Simulation summary

formula, symmetry, case, theory, remark, top zone-centre optical mode [cm⁻¹]
fluorite-type cobalt disilicide, -, -, HSE06, without LO-TO splitting, 350
CdY₂Ag, "P4/mmm, tetragonal", under biaxial strain of -2.4% in the (001) plane, r²SCAN, without LO-TO splitting, 142
Mg₂Zn₂S₃Te, "P3m1, trigonal", -, PBEsol, without LO-TO splitting, 387
V₂SiMoC₄, "P3m1, trigonal", -, PBEsol, without LO-TO splitting, 738
Ga₃AlAs₃Sb, "R3m, rhombohedral", sheared by +3.6% between the [0001] and [11̄00] axes, PBEsol, without LO-TO splitting, 339
CaZnSn, "P6₃mc, hexagonal", at a pressure of 0.5 GPa, PET-MAD-S 1.6 (machine-learned potential), without LO-TO splitting, 222
Ti3Mo2Ni, P4/mmm, -, PBEsol, without LO-TO splitting, 285
La2CCl2, P-3m1, on the lattice of Gd2CCl2, rVV10, without LO-TO splitting, 484
BeHg₃Se₂Te₂, "Pmm2, orthorhombic", -, PET-OMat-S+D3(BJ) (machine-learned potential), without LO-TO splitting, 434
SrPbF6, R-3m, -, r²SCAN, without LO-TO splitting, 547
SbTe₅, "P2/m, monoclinic", under biaxial strain of +2% in the (001) plane, PET-OMAD-S (machine-learned potential), without LO-TO splitting, 135
Au₂SiS₃, "Cc, monoclinic", -, HSE06, without LO-TO splitting, 592